{"compound": "trigonal CN2Nb6", "space_group": "P312, No. 149", "system": "As_{N} center (site 2 of 2), substitution level 1/6", "method": "OFR2", "remark": "doubtful: it includes the strain energy of another functional's geometry", "substitution energy E_sub [eV]": 4.82}
{"compound": "tetragonal CaCo2Sn2", "space_group": "I4/mmm, No. 139", "system": "(100)-oriented surface, 8.3 Å slab", "method": "MS1", "density of states within about 0.2 eV of the Fermi energy [states/eV per atom]": 0.567, "spin polarisation near the Fermi level [%]": -29.15, "maximum site-projected spin moment [μB]": 1.847}
{"compound": "monoclinic CaGe3S4", "space_group": "Pm, No. 6", "method": "rVV10", "B0 [GPa]": 45}
{"compound": "rhombohedral C2Ta2V", "space_group": "R-3m, No. 166", "system": "(11-20)-oriented surface, 7.7 Å slab", "method": "r2SCAN+SOC", "remark": "doubtful: it includes the strain energy of another functional's geometry", "surface energy γ [J m-2]": 3.57}
{"compound": "rhombohedral Ag2Ca4GaIn", "space_group": "R-3m, No. 166", "system": "Hg_{Ga} center, substitution level 1/4", "method": "optB88-vdW", "remark": "doubtful: it includes the strain energy of another functional's geometry", "substitution energy E_sub [eV]": -0.37}
{"compound": "tetragonal In2Se5", "space_group": "I4/m, No. 87", "system": "(100)-oriented surface, 7.3 Å slab", "method": "HSE06", "theoretical VBM–CBM gap [eV]": 2.73}
{"compound": "orthorhombic Al3Cu2Mo", "space_group": "Imm2, No. 44", "method": "HISS", "V/N [A^3/atom]": 13.8}
{"compound": "HfZrS2Se2", "space_group": "C2/m", "method": "r2SCAN+D3(BJ)", "theoretical VBM–CBM gap [eV]": 0.94}